Simulation summary

SevenNet-0 (machine-learned potential) predicts that SnSi3CGe3 [No. 156] has an isotropic shear modulus μ (Hill approximation) of 32.27 GPa, an E_VRH of 85.13 GPa, a C11 of 117.2 GPa, a C12 of 60.00 GPa, a C13 of 52.51 GPa and a C33 of 142.1 GPa.

GFN1-xTB (tight binding) gives In5As4Sb [No. 82] a lowest q = 0 optical phonon frequency ν_opt (minus sign if imaginary) of 23.77 cm⁻¹.

DFT-r2SCAN predicts that BaHgSe2 [No. 38] has a formation enthalpy of -1.36 eV atom⁻¹.

DFT-r2SCAN predicts that Co5Al4Ge [No. 123] ([001] axis strained uniaxially by +0.5%) has a near-Fermi-level density of states (DOS, window half-width ≈ 0.2 eV) of 0.333 states/eV per atom, a spin polarisation in the vicinity of the Fermi level of 31.77 %, a largest atomic spin magnetic moment of 0.759 μB, a strain energy of 0.217 meV per atom and a σ (uniaxial, tension positive) of 1.143 GPa.

r2SCAN-L gives Be5SSe4 [No. 160] a CBM effective mass of 0.37 m_0.

vdW-DF2 gives Co2AlGe2 [No. 164] a lowest q = 0 optical phonon frequency ν_opt (minus sign if imaginary) of 114.7 cm⁻¹.

DFT-PBEsol gives BeZnTe2 [No. 115] ([110] axis strained uniaxially by -0.8%) a theoretical VBM–CBM gap of 1.56 eV.

DFT-PBEsol gives RhCuAl2 [No. 123] (remark: without LO-TO splitting) a top zone-centre optical mode of 335 cm⁻¹.

HISS gives PtSi2 [No. 225] a volume per atom of 15.6 Å3/atom.

r2SCAN0 predicts that Be3Mg3S5Te [No. 156] has a volume per atom of 19.6 Å3/atom.

DFT-PBEsol predicts that InGa2Al2As5 [No. 44] (remark: doubtful) has a one-third of the trace of the high-frequency dielectric tensor of 12.44 and a n∞ (orientational average) of 3.527.

DFT-PBEsol predicts that Cd3Zn2STe4 [No. 44] (remark: doubtful) has a one-third of the trace of the high-frequency dielectric tensor of 8.772, an orientation-averaged phonon thermal conductivity at 300 K of 4.512 W/m-K, an isotopically pure lattice thermal conductivity κ_pure at 300 K, averaged over x, y and z of 4.591 W/m-K and a n∞ (orientational average) of 2.962.

DFT-r2SCAN predicts that W2Cr3Mo [Amm2] (remark: without LO-TO splitting) has a top zone-centre optical mode of 337 cm⁻¹.

r2SCAN+D3(BJ) gives Ba3Sn2O7 [Cmmm] (-1% biaxial strain in the (001) plane) a one-third of the trace of the high-frequency dielectric tensor of 4.121 and a n∞ (orientational average) of 2.030.

r2SCAN+D3(BJ) predicts that HfSnS2Te2 [No. 156] (+3% [11-20] uniaxial strain, lateral dimensions fixed) has a mean nearest-neighbor separation of 2.685 Å, a shortest S–X distance (X in the first shell) of 2.551 Å and a longest S bond length in the first coordination shell of 2.670 Å.

DFT-r2SCAN gives CuNbO3 [C2/m] (+1.6% biaxial strain in the (001) plane) a strain energy of 2.214 meV per atom and an average in-plane stress (tensile positive) of 1.593 GPa.

DFT-PBEsol gives Sc2Ru2Al [No. 71] (at the lattice parameters of Sc2Co2Al) a mean nearest-neighbor separation of 2.483 Å and a mean bond length between the Ru site and its 10 nearest neighbours of 2.635 Å.

DFT-PBEsol predicts that ScTi2PdN [No. 140] has a theoretical VBM–CBM gap of 0.00 eV.

DFT (LDA) predicts that InB5Sb6 [No. 156] has a near-Fermi-level density of states (DOS, window half-width ≈ 0.4 eV) of 0.243 states/eV per atom.

PBEsol+DMFT predicts that Mg2RuGa3 [R-3m] has a largest persistent d-electron local moment in the paramagnet of 0.090 μB, a largest unscreened (instantaneous) d-shell local moment of 1.384 μB and a QP mass enhancement of 1.079.

DFT-HSE06 gives YAgSe2 [No. 113] a theoretical VBM–CBM gap of 1.84 eV.

DFT-PBEsol predicts that Al4Si3GeP4 [No. 8] has a formation enthalpy of -0.32 eV atom⁻¹.

DFT-PBEsol gives RbO3 (rubidium ozonide) [No. 4] a lowest q = 0 optical phonon frequency ν_opt (minus sign if imaginary) of -95.20 cm⁻¹.

When unstrained AgGaTe2 (chalcopyrite, I-42d) is measured, the band gap is 1.31 eV (300 K, direct). DFT-HSE06 gives chalcopyrite silver gallium ditelluride (+3% biaxial strain parallel to (110), zero out-of-plane strain) a theoretical VBM–CBM gap of 1.02 eV.